Computed values

DFT-r2SCAN gives the (10-10) facet of Fe8Al [R-3] a surface energy of 2.4 J/m2.

r2SCAN+rVV10 gives the (41-50) facet of Th3Pd4 [R-3] a surface energy of 1.5 J/m2.

r2SCAN+rVV10 predicts that the (10-17) facet of Na2ICl [R-3m] has a surface energy of 0.3 J/m2.

r2SCAN+rVV10 predicts that the (001) facet of NiBi3 [Pnma] (no spin) has a surface energy of 0.3 J/m2.

r2SCAN+rVV10 predicts that the (001) facet of PbSe2 [I4/mcm] has a surface energy of 0.5 J/m2.

DFT-r2SCAN predicts that the (11-23) facet of Ta2V3Mn [R-3m] (no spin) has a surface energy of 3.3 J/m2.

r2SCAN+rVV10 gives the (10-1) facet of Bi4As3Te [Pm] a surface energy of 0.4 J/m2.

DFT-r2SCAN predicts that the (112) facet of MnFeSn4 [I422] has a surface energy of 0.8 J/m2.

DFT-r2SCAN gives the (010) facet of Ti8C4N3 [C2/m] a surface energy of 1.8 J/m2.

r2SCAN+rVV10 predicts that the (100) facet of K3Bi2I6Br3 [P21/c] has a surface energy of 0.2 J/m2.

DFT-r2SCAN predicts that the (111) facet of Ti3Zn3C [Fd-3m] has a surface energy of 2.0 J/m2.

DFT-r2SCAN predicts that the (102) facet of Zn2SnSiP4 [I-4] has a surface energy of 0.9 J/m2.

r2SCAN+D4 gives the (041) facet of TiGeTe4 [Cmc21] (remark: may be polar) a surface energy of 0.2 J/m2.

DFT-r2SCAN gives the (110) facet of alpha-BaCu2Se2 a surface energy of 0.6 J/m2.

r2SCAN+D4 gives the (041) facet of TiTe5 [Cmcm] a surface energy of 0.2 J/m2.

DFT-r2SCAN predicts that the (101) surface of La2PdCu3 [Pmma] has a surface energy of 1.0 J/m2.

DFT-r2SCAN gives the (12-32) facet of Ca3CoScO6 [R-3c] (no spin) a surface energy of 1.5 J/m2.

DFT-PBEsol predicts that the (10-10) surface of In2Bi [P63/mmc] (remark: perhaps lowered by a distortion) has a surface energy of 0.4 J/m2.

DFT-r2SCAN gives the (40-1) surface of Fe5Sn [C2/m] a surface energy of 2.1 J/m2.

DFT-r2SCAN predicts that the (101) facet of AlAsO4 [I-4] (remark: may be polar) has a surface energy of 1.3 J/m2.

DFT-r2SCAN predicts that the (10-17) facet of K4ZnP2 [R-3m] has a surface energy of 0.3 J/m2.

DFT-r2SCAN gives the (120) facet of Ta3P [P42/n] a surface energy of 2.6 J/m2.

DFT-PBEsol gives the (001) facet of Ti2Ge3Si [Pmma] a surface energy of 1.3 J/m2.

DFT-r2SCAN gives the (310) facet of CuAl2-type Cr2B (no spin) a surface energy of 4.0 J/m2.